NaYTe4O10 in P4_2/nbc, tetragonal by vdW-DF-cx => calculated energy gap 3.12 eV
tetragonal sodium tetrathioantimonate by SCAN => calculated energy gap 2.30 eV
spinel cadmium iron oxide in Fd-3m, cubic by vdW-DF2 => calculated energy gap 0.41 eV; vs measured: band gap = 2.3 eV (n-type)
cubic cesium lead trichloride in Pm-3m, cubic, geometry from r2SCAN plus rVV10 nonlocal correlation by G₀W₀@r2SCAN, plus r2SCAN's shift by spin-orbit coupling => calculated energy gap 2.51 eV